monoclinic hafnium oxide, interstitial Ru atom, spin-polarized, total moment 1 μB at charge state +1 and 0 μB at charge state 0 by HSE06 hybrid DFT (remark: the host also self-traps holes; such energies were too low in their lab check) → vertical emission energy if radiative (hole capture at charge 0) 2.98 eV, vertical photoionization energy (hole release from charge +1) 4.81 eV